Computed values

An In atom (bonded to 5 O; to 6 O without the defect; 2.36 Å from the defect) at an O vacancy (charge 0; the missing O was bonded to 1 In, 1 Ga and 1 Zn; nearest metals Zn at 1.3 Å, Ga at 2.0 Å, In at 2.4 Å, Ga at 3.2 Å and Ga at 3.5 Å) in a-InGaZnO4 model prepared by cooling at 270 K/ps was studied in r2SCAN meta-GGA (remark: such values missed their lab check, which had only other elements; a learned potential made the glass), where its ¹¹⁵In quadrupolar coupling constant C_Q equals 214 MHz and its EFG asymmetry parameter η equals 0.24.